Computed values

trigonal Mg₂SiO₄ (space group P3̄m1) by DFT (PBE) → calculated band gap E_g 4.80 eV; vs observed: Mg2SiO4 (forsterite, Pnma): band gap 8.7 eV (300 K, normal-incidence specular reflectance)
monoclinic Zn₂Cd₄Se₃Te₃ (space group Cm), ε = -3.6% along [010], all other strain components zero by DFT (PBE) → orientationally averaged effective hole mass (harmonic average) 0.152 mₑ, uniaxial stress (+ tensile, − compressive) -2.489 GPa
monoclinic VMoNb₂O₈ (space group Pm), ε = +2% along [100], all other strain components zero by BLYP → electronic density of states near the Fermi level (within about 0.4 eV) 0.518 states/eV per atom, DOS spin polarization near E_F 18.98 %, maximum local spin moment 1.170 Bohr magnetons
rhombohedral AlGa₂In₂P₅ (space group R3m), at a pressure of 0.5 GPa by DFT (PBE) → orientationally averaged effective hole mass (harmonic average) 0.204 mₑ
InAl3N4 (space group P3m1), -2.4% uniaxial strain along [0001] by HSE06@PBE → calculated band gap E_g 2.80 eV
trigonal MoVS₂Se₂ (space group P3m1), +0.75% equibiaxial strain in (0001) by PBE+D3(BJ) → volume per atom 18.3 Å^3/atom
cubic V₂Zr (space group Fd3̄m), same cell size and shape as ZrFe₂ by DFT (PBEsol) → lowest q = 0 optical phonon frequency ν_opt (minus sign if imaginary) 187.4 cm^-1
rhombohedral Ti₂Ni₂As₃F₃ (space group R3) by DFT (PBE) → electronic density of states near the Fermi level (within about 0.2 eV) 0.699 states/eV per atom
cubic perovskite HfSrO₃, at a pressure of 4.5 GPa by MACE-MPA-0 (machine-learned potential) → G_Hill 104.1 GPa, polycrystalline Young's modulus (Hill) 262.4 GPa, c11 371.2 GPa, c12 88.39 GPa, c44 84.63 GPa, ν_VRH 0.261; vs observed: HfSrO3 (orthorhombic perovskite, Pnma) at ambient pressure: shear modulus 87.9 GPa (ceramic, 298 K, 91% dense, ultrasonic pulse-echo), Young's modulus 220 GPa (ceramic, 298 K, 91% dense, ultrasonic pulse-echo)
hexagonal GaAs (space group P6₃mc), same cell size and shape as GaP by SCAN → calculated minimum direct band gap 1.210 eV; vs observed: unstrained GaAs (zincblende, F-43m): band gap 1.43 eV
orthorhombic MgNaF₃ (space group Cmcm), initial space group Cmcm by PET-MAD-S 1.6 (machine-learned potential) → θ_D^el 519.6 K
tetragonal Sn₃Zn₂HgP₆ (space group P4̄m2), -1.5% equibiaxial strain in (001) by HSE06 hybrid DFT → calculated band gap E_g 0.83 eV
hexagonal ZnNi (space group P6̄m2) by DFT (PBE) (remark: doubtful: it includes the strain energy of another functional's geometry) → E_form -0.11 eV atom⁻¹
SnS, sheet, on the lattice of PbS by DFT (PBEsol) → electron affinity 3.38 eV
hexagonal Nb₅ZrN₆ (space group P6̄m2) by DFT (PBEsol) → E_form -1.44 eV atom⁻¹
rhombohedral ZnCd₃SSe₃ (space group R3m) by PBEsol0 → calculated band gap E_g 2.16 eV